Calculated properties

[PBEsol on HSE06 geometries] SiO2 on relaxed Si0.5Ge0.5(001), Ge dangling bond (backed by two Si and one Ge) (charge +1; 1.7 Å into the Si0.5Ge0.5 from the interface; nearest its centre are Ge at 0.0 Å, Si at 2.4 Å and Ge at 2.4 Å) in a stack (remark: atoms' shifts narrowly missed their lab check; one small model of the interface; the alloy is an ordered stand-in): initial-state Ge 2p BE with the defect minus that without it, for one atom 3.9 Å from the defect center = 0.31 eV, defect-induced Si 2p XPS binding energy shift in the initial-state approximation for the one atom of the lower-valued of 2 types located 4.0 Å from the center of the defect = 0.30 eV, initial-state Si 2p core-level shift (CLS) in binding energy due to the defect for a single atom at 4.0 Å from its centre (higher in value of 2 inequivalent sites there) = 0.40 eV, initial-state O 1s BE with the defect minus that without it, for one atom 4.0 Å from the defect center = 0.21 eV
[HSE06 ΔSCF on r²SCAN+rVV10 geometries] amorphous Al₂O₃ with 7.2 OH groups/nm², C atom (in CHF2; bonded to H and 2 F, and to O of the surface) of reacted CF2 (turned into CH2F2O (with H2O from the slab, with no bond to the surface)), θ = 0.90 nm⁻² (remark: its lab check passed, but had no case like this; one small patch, and a learned potential made the glass; the surface is metastable, as it has a lower form; other products may be lower): C 1s core-electron binding energy (CEBE) from the adsorbate-free substrate's vacuum level on a scale anchored to one measured line = 297.65 eV
[ωB97M-V/SMD//B3LYP-D4] the aqueous oxidation of the Si-Si bond of SiH(SiH3)(OH)-SiH3 (a cluster model of silicon) by H2O2, 3 further explicit waters, etchant at 1 mol/L, one-step oxidation (remark: this method missed its lab check; a lower path may exist): gas-phase electronic component of the free-energy barrier at 25 °C = 38.0 kJ/mol, solvation part of ΔG_act (continuum model, T = 25 °C) = 15.4 kJ/mol, zero-point correction to the Gibbs free energy barrier at 25 °C = 1.0 kJ/mol, thermal enthalpy component of the free energy barrier at 25 °C = -1.5 kJ/mol, activation entropy term −TΔS‡ at 25 °C = 54.3 kJ/mol
[rev-vdW-DF2//r²SCAN+rVV10] clean tungsten (110) surface, MoCl5 adsorbed on a full inhibitor layer of C6H6 (bound by C6H6 → C6H5* + ½ H2; 2.7 per nm²), slab cell with a surface area of 1.48 nm² (remark: not checked against measurements; it binds more strongly between the inhibitors; the adsorbed precursor is ionized, so this holds only at about one per cell): ΔE_ads for the molecularly adsorbed state (negative = stable) = -1.44 eV